{"compound": "FrNa2LiCu2P2", "space_group": "C2/m", "method": "r²SCAN", "remark": "doubtful: the cell and its end members may not have kept one structure", "enthalpy of mixing ΔH_mix from the R-3m end members FrNa₂Cu₃P₂ and FrNa₂Li₃P₂ [meV per atom]": -19.11}